[hybrid DFT (HSE06)] monoclinic ZrO2 (P21/c), F on O's site next to Ga on Zr's site, charge -1, spin 1/2, on the O site with 3 Zr at a mean 2.09 Å, about C1 symmetry, nucleus: Zr with 7 O at 2.03 to 2.30 Å, 3.44 Å from the atom with the most spin (remark: this charge is never the stable one; the isotropic part is numerically unsure by about 3 MHz; the isotropic part lacks core polarization): isotropic ⁹¹Zr HFCC = 4.79 MHz